Simulation summary

Task: estimate the HSE result for interstitial C in diamond-cubic Ge [Fd-3m] (at the measured lattice, charge +1, spin 1/2, about C2v symmetry, nucleus: Ge with 1 C at 1.95 Å and 3 Ge at 2.43 to 2.55 Å, 1.95 Å from the atom with the most spin, mean of 2 alike).
Answer: net spin within the atom's Voronoi cell -0.005 electrons, integrated s spin density inside the atomic PAW sphere -0.004 electrons, site-projected net spin of p character (PAW sphere) -0.018 electrons and atomic d spin population ρ_d (PAW sphere) 0.011 electrons

Q: What does r²SCAN+rVV10 give for one Se atom on free-standing pristine monolayer 1H-WSe2 (remark: r2SCAN+rVV10 missed the one such barrier measured; bonds of the sheet break open; new bonds form within the sheet; the top is a crossing of two spin states, not a saddle; changing places with one of the sheet's atoms may be far easier)?
A: The TS energy for crossing the sheet (free-atom reference) is 4.26 eV.

Task: estimate the LAK on r²SCAN geometries result for an O atom (bonded to 3 Ga; 3.05 Å from the defect) at an O vacancy (charge 0; the missing O was bonded to 3 Ga; nearest metals Ga at 1.7 Å, Ga at 2.2 Å, Ga at 2.2 Å, Ga at 3.4 Å and Ga at 3.5 Å) in a-In-Ga-O (cation ratio In:Ga = 1:5) (remark: such values missed their lab check; a learned potential made the glass; includes a lasting rearrangement of the glass).
Answer: ¹⁷O quadrupolar coupling constant C_Q 4.59 MHz

Q: What does RPBE-D3(0) on r²SCAN+rVV10 geometries give for a single HF molecule on freestanding single-layer h-BN with a 13-atom pore of the three rings around one B, its 9 edge atoms each terminated by one H (remark: r2SCAN+rVV10 missed its lab check on the few such cases measured)?
A: The adsorption energy E_ads in the physisorbed state (negative when bound) is -0.320 eV.

Task: estimate the LAK on r²SCAN geometries result for a Ga atom (bonded to 5 O at 1.86 to 1.98 Å) in amorphous oxide with a metal composition of In:Ga:Zn = 4:1:1 (defect-free, quenched sample 7) (remark: such values missed their lab check; a learned potential made the glass).
Answer: ⁷¹Ga quadrupole coupling constant (C_Q) 10.7 MHz

Task: estimate the harmonic transition-state theory on RPBE//rev-vdW-DF2 result for SiF* dissociation to F* and Si* on CoSi₂(110) with mixed Co/Si termination.
Answer: log10 of the forward rate constant in s⁻¹ at 200 °C -4.7, log10 of the forward rate constant in s⁻¹ at 300 °C -1.6, log10 of the forward rate constant in s⁻¹ at 400 °C 0.6 and log10 of the backward rate constant in site⁻¹ s⁻¹ at 300 °C and unit coverages 4.1

Q: What does r²SCAN on HSE06 geometries give for Li on Al's site next to Sc on Al's site in wurtzite AlN [P63mc] (charge -1, spin 1/2, about Cs symmetry, nucleus: N with 4 Al at 1.89 to 1.91 Å, 2.89 Å from the atom with the most spin, mean of 2 alike)?
A: The quadrupolar coupling constant C_Q for nitrogen-14 is -0.14 MHz and the net spin within the atom's Voronoi cell is 0.043 electrons.

Q: What does DD-PBE0 on HSE06 geometries give for W on Hf's site next to interstitial H in monoclinic HfO2 [P21/c] (charge 0, spin 1/2, about C1 symmetry, nucleus: O with 2 Hf at 2.04 to 2.14 Å, 1 W at 2.06 Å and 1 H at 2.07 Å, 2.06 Å from the atom with the most spin)?
A: The isotropic ¹⁷O HFCC is 2.35 MHz, the anisotropic part b of the ¹⁷O hyperfine interaction (A∥ = a_iso + 2b) is -5.59 MHz, the nuclear quadrupole coupling constant of ¹⁷O is -3.58 MHz and the net spin within the atom's Voronoi cell is 0.037 electrons.

Task: estimate the GGA-PBEsol result for randomly distributed substitutional Co on Cu sites in Cu [Fm3̄m, no. 225] (12.0 per 100 lattice sites, begun with parallel moments) (remark: from only two cells).
Answer: site-averaged absolute magnetic moment 0.16 Bohr magnetons and maximum absolute atomic magnetic moment 1.53 Bohr magnetons

Task: estimate the HSE06 on r²SCAN geometries result for an O atom (bonded to 1 Ga and 3 Zn; 2.79 Å from the defect) at interstitial H (charge -1; as H on metal; nearest metals Zn at 1.7 Å, Ga at 1.7 Å, Ga at 2.7 Å, Zn at 2.8 Å and Zn at 3.1 Å) in a-Ga-Zn-O (cation ratio Ga:Zn = 1:2) (remark: such values missed their lab check; a learned potential made the glass; usually not the lowest form at this charge).
Answer: ¹⁷O quadrupolar coupling constant C_Q 1.76 MHz

Q: What does r²SCAN+rVV10//rev-vdW-DF2 give for the reaction O2* → 2 O* on Rh(211) precovered with 1.7 hfac per nm² (1.78 nm² cell, hfac: hexafluoroacetylacetonate) (remark: the same calculation in rev-vdW-DF2 missed its lab check on clean surfaces' barriers; the layer has a lower arrangement that the search missed; the search may have missed a lower arrangement of the layer; any barrier to entering the layer is left out; the slab's lower magnetic state isn't used)?
A: The transition-state energy referenced to the vapor-phase reactant is -1.61 eV.

Task: estimate the PBEsol on r²SCAN geometries result for vacancy-mediated gold diffusion in CMo₂ [Pbcn, no. 60] (on Mo's site, paired with a vacancy of Mo, axes a < c < b, rich limits set by the pure elements or spontaneous vacancies, ignoring other compounds) (remark: the same calculation in r2SCAN missed its lab check; diffusion in real samples may be far faster).
Answer: diffusion activation energy at the equilibrium vacancy concentration under Mo-rich conditions 5.40 eV and diffusion activation energy at the equilibrium vacancy concentration under C-rich conditions 5.10 eV

Task: estimate the RPBE result for an O vacancy near the interface of amorphous Al2O3 on ZnO(11-20) (3.8 Å into the ZnO from interface 1, total charge 0, reaction: the O vacancy + H2 → 2 H on its cations) (remark: one path at one site in one model; not checked against measurements).
Answer: energy of the reaction-path starting point relative to the neutral site and H₂ at infinite separation 2.32 eV, ΔE_TS vs. neutral site + H₂(g) 2.69 eV and E_FS − E(site⁰) − E(H₂, gas) 1.35 eV

Q: What does r²SCAN give for a Ga atom (with a share of the trapped electrons; neighbours O at 1.81, 1.93 and 1.99 Å; nearest metal Ga at 2.66 Å; 1.48 Å from the defect) at an O vacancy (charge 0; the missing O was bonded to 2 Ga and 1 Zn; nearest metals Ga at 1.5 Å, Ga at 1.5 Å, Zn at 2.0 Å, Ga at 2.9 Å and Zn at 3.5 Å) in amorphous In-Ga-Zn oxide (In:Ga:Zn = 1:3:2) (remark: not checked against measurements; a learned potential made the glass; with the core hole its sign may differ)?
A: The initial-state Ga 1s binding energy relative to the average for gallium in the defect-free film is 0.47 eV and the initial-state Ga 1s core-level binding energy shift relative to the same atom in the defect-free structure is 0.42 eV.

Task: estimate the ωB97M-V/C-PCM//B3LYP-D4 result for the aqueous cleavage of the Si-O bond of Si(OH)3-OGe(OH)3 (a cluster model of SiGe's oxide) by HF2⁻ with NH4⁺ (3 further explicit waters, etchant at 1 mol/L, its parts already together, associative path) (remark: this method missed its lab check; in ωB97M-V/SMD it lies below a neighboring minimum, so is no barrier from that side).
Answer: Gibbs free energy change from the isolated reactants to the second transition state (hydrogen transfer) at 25 °C 27.1 kJ mol⁻¹ and G(TS3, Si-O breaking) − ΣG(isolated reactants) at 25 °C 29.0 kJ mol⁻¹

Q: What does HSE06 ΔSCF on r²SCAN geometries give for a Zn atom (with a share of the trapped electrons; neighbours O at 1.96, 1.99 and 2.02 Å; nearest metal Zn at 2.49 Å; 4.01 Å from the defect) at interstitial H (charge -1; as a hydroxyl; nearest metals Zn at 2.5 Å, Zn at 2.6 Å, Zn at 2.6 Å, In at 2.7 Å and In at 2.7 Å) in amorphous In-Zn oxide (In:Zn = 1:2) (remark: not checked against measurements; a learned potential made the glass; it may ionize in a larger cell; metals trap two of the electrons, and in HSE06 such forms are almost never as stable as charge +1; includes a lasting rearrangement of the glass; without the cell's charged background, about 0.2 eV higher per unit of positive charge)?
A: The Zn 2p XPS binding energy shift vs. the mean over Zn atoms in the defect-free film is -0.41 eV.

Task: estimate the r²SCAN+rVV10 result for the etch step (*O)3Si(CF3) + HF(g) + H2O(g) → (*O)3SiF + CHF3(g) + H2O(g) (HF replacing CF3, with H2O as the proton's relay) on α-cristobalite SiO₂(101) surface with 4.9 single silanols/nm² (1.63 nm² cell).
Answer: Δμ_⊥ per cell (outward positive, post-step minus pre-step surface, any gas product gone) 0.18 e Å

Q: What does rev-vdW-DF2 give for Ni(CH3N(CH3)CH2CHN(CH3)CH3) adsorbed on Ni/Si-terminated NiSi(010) (axes b < a < c)?
A: The sum of net atomic Bader charges over the adsorbate is -0.76 e and the work function shift on adsorption at 1 adsorbate per 1.16 nm² is -1.72 eV.

Q: What does a collision-limit estimate on ωB97M-V//PBE0-D3(BJ) give for the gas-phase reaction GaBr3(py) → GaBr3 + pyridine (py: pyridine) (remark: not checked against measurements)?
A: The log10 k_∞ (s⁻¹), upper bound, 200 °C is 3.5, the log10 k_∞ (s⁻¹), upper bound, 300 °C is 6.1 and the log10 k_∞ (s⁻¹), upper bound, 400 °C is 7.9.

Task: estimate the optB86b-vdW on r²SCAN geometries result for the point defect Au_Ti in C₂SiTi₃ [P6₃/mmc, no. 194] (the lowest of the inequivalent sites) (remark: not checked against measurements).
Answer: Au impurity formation energy, referenced to bulk Au and bulk Ti 4.33 eV

Task: estimate the HSE06 on r²SCAN geometries result for substitutional Bi on the P site at the P-core 30° Shockley partial in InP [F4̄3m, no. 216] (Burgers vector 1/6⟨112⟩, line along ⟨110⟩, glide plane (111), core structure: glide set, with its core atoms paired along the line, one defect per 16.7 Å of line) (remark: the same calculation in r2SCAN missed its lab check in Si).
Answer: binding energy to the dislocation (positive = attractive) at a Fermi level 0.55 eV above the VBM 0.36 eV and binding energy to the dislocation (positive = attractive) at a Fermi level 1.29 eV above the VBM 0.43 eV

Task: estimate the GGA-PBEsol result for oxygen-deficient In-doped rutile TiO₂ (2 Ti-site In and 1 O vacancy in 24 f.u.) (lowest arrangement found, stress-free, space group P1, the ideal rutile cell's axes a ≤ b) (remark: not checked against measurements; the rutile cell can't hold a distortion that may lower it; undoped rutile TiO2 comes out much too soft; includes local shifts around the defects).
Answer: mean Ti polar displacement ⟨u_a⟩ 0.010 Å, average polar shift of Ti in the b direction 0.009 Å and mean polar displacement Δ_Ti along c 0.009 Å

Task: estimate the RPBE result for the near-interface indium dangling bond (backed by two phosphorus atoms and one oxygen atom) in a stack of HfO₂ on indium-terminated InP(001) (0.9 Å into the InP from interface 2, the lower cation-terminated (001) face of InP against HfO2, total charge 0, reaction: In-H → bare In + H in a nearby bond) (remark: one path at one site in one model; the bonds that change differ from those named; the products have a lower arrangement; not checked against measurements).
Answer: E_a,rev 0.86 eV and total-energy change from initial to final state 0.69 eV

Q: What does PBE0-D3(BJ)//ωB97X-D3(BJ) give for the gas-phase dissociative ionization e⁻ + Y(NH2)(OEt)2 → Y(OEt)2⁺ + NH2 + 2 e⁻ (remark: not checked against measurements)?
A: The thermochemical reaction threshold ΔE(0 K) is 9.25 eV.

Task: estimate the B3LYP-D4/C-PCM result for the first transition state in the aqueous oxidation of the Si-Si bond of SiF2-Si on an edge of a ten-atom cage cut from silicon and capped with H, as on a (100) face (a cluster model of silicon) by H2SO5 (3 further explicit waters, etchant at 1 mol/L, its parts already together, multistep oxidation; at this point: Si-O forms and H transfer).
Answer: r(Si–Si_leaving) 2.356 Å, abs(ν_imag) 389 cm-1, incipient Si–O bond length 2.022 Å and angle θ between the incipient bond and the bond to the leaving group (LG) 88 °

Q: What does HSE give for the point defect Pdᵢ in galena (PbS) (remark: a lower state may be missing; a further charge may be stable; this method missed its lab check)?
A: The only stable charge state q is 0.00 e.

Task: estimate the optB88-vdW//rev-vdW-DF2 result for Si₂H₆* → SiH₃SiH₂* + H*, Co/Si-terminated CoSi(100), 2.6 acac nm⁻² precoverage (1.56 nm² cell, acac: acetylacetonate) (remark: not checked against measurements; the surface itself rearranges; the layer rearranges into a higher form than its reference, and a lower one may exist; it may split as it lands).
Answer: reaction energy with each species adsorbed separately -0.25 eV

Q: What does r²SCAN give for oxygen-vacancy–hydrogen complex near the interface of an amorphous La₂O₃ film on amorphous SiO₂ (6.0 Å into the amorphous SiO2 from interface 1) (remark: one site in one model; shallow levels aren't counted; the passivant doesn't stay bonded at the defect; includes a wider rearrangement of the stack; its depth differs with its charge)?
A: The stable charge state at the a-La₂O₃ VBM is 3 e and the defect charge state with the Fermi level at the conduction band edge of amorphous La₂O₃ is -1 e.

Task: estimate the r²SCAN result for the point defect Zr_Nb in NbSi₂ [P6₂22, no. 180] (rich limits set by the pure elements or spontaneous vacancies, ignoring other compounds) (remark: not checked against measurements).
Answer: solution energy of Zr under Nb-rich conditions, relative to bulk Zr 0.18 eV and solution energy of Zr under Si-rich conditions, relative to bulk Zr -1.42 eV

Task: estimate the PBE0-D3(BJ)/SMD//B3LYP-D4 with no outer waters result for the formation of [WO₃(C₆H₅O₃)(OH)]²⁻ from [WO₄]²⁻ and C₆H₆O₃ in aqueous solution (ligand, in any protonation state: maltolate) (remark: not checked against measurements, and ωB97M-V/SMD's mean absolute error on binding constants is 9.3 log units).
Answer: common logarithm of the reaction equilibrium constant at 25 °C -3.8

Q: What does TASK on r²SCAN geometries give for magnesium-doped InAlP₂ (P-4m2) containing 3.4×10²⁰ cm⁻³ of substitutional Mg_In (3.12% of that sublattice) (ordered alloy, periodic array of neutral dopants, at the undoped r2SCAN lattice, no spin-orbit coupling) (remark: not checked against measurements)?
A: The E_VBM − E_F is 0.144 eV and the E_CBM − E_F is 2.720 eV.

Q: What does LAK on r²SCAN geometries give for an O atom (bonded to 1 In, 2 Ga and 1 Zn at 1.81 to 2.42 Å) in amorphous oxide with a metal composition of In:Ga:Zn = 1:4:1 (defect-free, quenched sample 6) (remark: such values missed their lab check; a learned potential made the glass)?
A: The ¹⁷O quadrupolar coupling constant C_Q is 3.89 MHz.